DFT results

DFT-r2SCAN predicts that Au4Si in Im-3m, cubic has a reflectivity for light of wavelength 450 nm of 70 %, a reflectivity for light of wavelength 550 nm of 65 %, a reflectivity for light of wavelength 633 nm of 64 % and a reflectivity for light of wavelength 650 nm of 65 %.